First-principles data

According to r2SCAN with HSE06 band edges, a F-on-O substitution (F_O) in cubic lutetium gallium garnet [Ia3̄d] (remark: further charges may be stable) has an unpaired-electron count n_unp at a net charge of +1 of 0.00 and an unpaired-electron count n_unp at a net charge of 0 of 1. According to r2SCAN with HSE06 band edges, Si vacancy in MgCdSi2P4 [I-4] (site 2d at 0 0.5 0.75) (remark: further charges may be stable) has an unpaired-electron count n_unp at a net charge of +2 of 0.00, an unpaired-electron count n_unp at a net charge of +1 of 1, an unpaired-electron count n_unp at a net charge of 0 of 0.00 and an unpaired-electron count n_unp at a net charge of -3 of 1.